- C15H20BrNO3 (P2_1): r2SCAN+rVV10 heat of formation -0.21 eV atom⁻¹
- C6H12N2O5S (P-1): r2SCAN+rVV10 bulk modulus K 22 GPa